Calculated properties

According to GGA-PBEsol, Sm4SbSe3 (I4/mmm) (-1% biaxial strain in the (001) plane) has a total magnetic moment per atom of 2.87 μB/atom.

At the vdW-DF level, Ca4Co3Ir3Pb2 (R-3m) shows a total magnetic moment per atom of 0.31 μB/atom.

According to LDA, In3Y2Ce (#123) has a total magnetic moment per atom of 0.10 μB/atom.

At the vdW-DF2 level, Ti3Cr2C2N3 (I4mm) (at 4 GPa) shows a total magnetic moment per atom of 0.45 μB/atom.

At the HSE level, α-cobalt (#194) (remark: doubtful: the run may have ended in a false, metastable or unconverged electronic or spin state) shows a total magnetic moment per atom of 1.91 μB/atom. In the lab, it shows a saturation moment per atom of 1.7 μB (0 K).

At the r2SCAN-L level, RhAg3Pd2 (P4/mmm) shows a total magnetic moment per atom of 0.14 μB/atom.

According to HSEsol, In2Au3Co (#8) has a total magnetic moment per atom of 0.30 μB/atom.

At the r²SCAN level, Pt2Co3Nb3 (#25) shows a total magnetic moment per atom of 0.67 μB/atom.

At the r²SCAN level, VCu6In (P4/mmm) (on the lattice of VPd6In) shows a total magnetic moment per atom of 0.32 μB/atom.

According to r2SCAN+rVV10, cesium tetrafluoromanganate(II) (Cs2MnF4) (#139) has a total magnetic moment per atom of 0.00 μB/atom.

According to r²SCAN, Co3PdPt2 (#156) has a total magnetic moment per atom of 1.14 μB/atom.

According to GGA-PBEsol, lithium nickel oxide (LiNiO2) (#15) has a total magnetic moment per atom of 0.25 μB/atom.

According to LDA, cubic quadruple perovskite Mn7SrO12 has a total magnetic moment per atom of 1.33 μB/atom.

According to GGA-PBEsol, Mn2Na3AsO6 (#12) (at the lattice parameters of Na3Mn2SbO6) has a total magnetic moment per atom of 0.00 μB/atom.

According to GGA-PBEsol, Cu2Ti2Co (#164) has a total magnetic moment per atom of 0.07 μB/atom.

According to MN15-L, CoFe3Si4 (#146) has a total magnetic moment per atom of 0.46 μB/atom.

According to GGA-PBEsol, PtCoMnMg (#111) (ε_biax = +1% in the (100) plane) has a total magnetic moment per atom of 1.05 μB/atom.

At the PBEsol+SOC level, CuPt12Fe3 (#123) (remark: not the ground state) shows a total magnetic moment per atom of 0.77 μB/atom.

At the vdW-DF-cx level, C10H24N2NiO6 (#5) (P = 2 GPa) shows a total magnetic moment per atom of 0.05 μB/atom.

According to HSE, IrBaK2O4 (#119) (ε_biax = -1% in the (001) plane) has a total magnetic moment per atom of 0.00 μB/atom.

According to TM, RuSr3O6 (#12) (-1.5% axial strain in the [100] direction) has a total magnetic moment per atom of 0.20 μB/atom.

According to LAK, iron digermanide (FeGe2) (#140) (+1.5% axial strain in the [001] direction) has a total magnetic moment per atom of 0.70 μB/atom.

According to HSEsol, CoMo5Ti2 (#47) has a total magnetic moment per atom of 0.15 μB/atom.

According to GGA-PBEsol, Zr2FeGaC (P4/mmm) (remark: not the ground state) has a total magnetic moment per atom of 0.33 μB/atom.